Simulation summary

Na₅NiO₂S in P4/mmm, no. 123 by r2SCAN => Ni 3d orbital occupancy per atom 8.5, centroid of the occupied Ni 3d PDOS (E_VBM = 0) -1.78 eV, O 2p orbital occupancy per atom 5.3, centroid of the occupied O 2p PDOS (E_VBM = 0) -3.77 eV, S 3p orbital occupancy per atom 5.4, centroid of the occupied S 3p PDOS (E_VBM = 0) -2.33 eV
P₂Ti₃ in Pnma, no. 62 by r2SCAN => Ti 3d orbital occupancy per atom 3.0, centre of gravity of the occupied Ti 3d states with respect to the Fermi energy -2.11 eV, P 3p orbital occupancy per atom 3.9, centre of gravity of the occupied P 3p states with respect to the Fermi energy -4.10 eV
B₃MoY in P2₁/m, no. 11 by r2SCAN => product of resistivity and electron mean free path along the least favourable axis 27.1 ×10⁻¹⁶ Ω m²
FeMnTe₄ in C2/m, no. 12 by HSE06 => theoretical band gap Eg 0.00 eV
LaMg2Rh2 in P4/mbm by r2SCAN => average imaginary part of the interband relative permittivity (800–2500 nm) 20
Ag₅BiSe₄ in C2/m, no. 12 by r2SCAN => EFG Vzz (Bi) 6.35 ×10²¹ V/m², EFG asymmetry parameter η at the Bi site 0.92, absolute value of eQV_zz/h at the bismuth nucleus 64.8 MHz, highest NQR transition frequency for Bi 10.0 MHz
C₂₄H₂₃NO₅S in P1, no. 1 by r2SCAN+rVV10 => splitting of the top two valence bands 0.82 eV
F₉Fr₃Hg₂Rb in P3̄m1, no. 164 by r2SCAN => μ0M 0.037 T, degree of spin polarisation at the Fermi energy -100 %